First-principles data

Compound; Symmetry; System; Theory; Remark; Result
NiAl; Pm-3m; free-standing 1.21 nm thick (110) film, 6 atomic layers, with 8.6 H atoms/nm² adsorbed in an ordered layer on the top face; PBEsol on rescaled r²SCAN geometries; -; electronic density of states D(EF) per atom of the conducting material 0.423 states/(eV atom)
non-crystalline CoSi2; -; quenched from the melt; LDA on PBEsol geometries; "not fully relaxed; a learned potential made the glass"; "density of states at the Fermi level 0.35 states/(eV atom); energy above the Fm-3m crystal 0.292 eV/atom"
RuAl; Pm-3m; free-standing 1.05 nm thick (110) film, thickness of 5 atomic planes; RPBE on rescaled r²SCAN geometries; functionals differ widely on its moments; density of states at the Fermi level 1.04 states/(eV atom)
TaN; P-6m2; free-standing 1.27 nm thick (10-10) film, asymmetric slab of 10 atomic layers, Ta-terminated top surface; DFT (r2SCAN); a slightly lower magnetic state may exist; density of states at the Fermi level 0.340 states/(eV atom)
Rh; Fm-3m; free-standing 0.43 nm diameter [100] nanowire, 4 atoms in one repeat length; PBEsol on rescaled r²SCAN geometries; -; density of states at the Fermi level 3.62 states/(eV atom)
TaC; Fm-3m; randomly placed N atoms on C sites, 12.0 per 100 lattice sites, or 24% of the C sites; r²SCAN on PBEsol geometries; -; density of states at the Fermi level 0.32 states/(eV atom)
NiSi; Pnma; randomly placed C atoms on Si sites, 24% of Si sites, equivalent to 12.0 per 100 total lattice sites; r²SCAN on PBEsol geometries; "many defects may have changed form on relaxing; not fully relaxed"; density of states at the Fermi level 0.31 states/(eV atom)
RhAl; Pm-3m; free-standing 3.13 nm thick (100) film, 21-layer slab, Al-terminated on both sides; RPBE on rescaled r²SCAN geometries; -; density of states at the Fermi level 0.402 states/(eV atom)
Os; P6_3/mmc; free-standing 4.97 nm thick (0001) film, thickness of 23 atomic planes; RPBE on rescaled r²SCAN geometries; -; density of states at the Fermi level 0.718 states/(eV atom)
Al6Re; Cmcm; randomly placed Re vacancies, 43% of Re sites, equivalent to 6.1 per 100 total lattice sites; r²SCAN on PBEsol geometries; the perfect host distorts too; density of states at the Fermi level 0.34 states/(eV atom)
RuSi; Pm-3m; free-standing 0.41 nm thick (110) film, thickness of 2 atomic planes; PBEsol + non-self-consistent spin-orbit coupling on rescaled r²SCAN geometries; -; density of states at the Fermi level 0.744 states/(eV atom)
Cu; Fm-3m; free-standing 1.24 nm thick (111) film, thickness of 6 atomic planes; PBEsol on rescaled r²SCAN geometries; -; density of states at the Fermi level 0.311 states/(eV atom)